m-phase HfO₂(001) on an amorphous SiO₂ layer, Hf atom (bonded to 6 O at 1.90 to 2.24 Å and 1 H at 1.94 Å; bonded to the added H; 1.6 Å into the monoclinic HfO2 from the interface) at interstitial H (charge -1; 0.4 Å into the monoclinic HfO2 from the interface) in a stack; PBEsol ΔSCF on HSE06 geometries (remark: atoms' shifts narrowly missed their lab check; one small model of the interface; the frozen core made Hf's shifts 21% too large in test molecules); shift in the hafnium 4f binding energy from its average in the interior of the monoclinic HfO₂ in the structure without the defect: -1.03 eV; initial-state part of the Hf 4f XPS chemical shift, measured from the mean line position within the monoclinic HfO₂ with the defect absent: -1.09 eV; final-state component of the Hf 4f CLS vs. the mean line in the interior of pristine m-HfO₂: 0.06 eV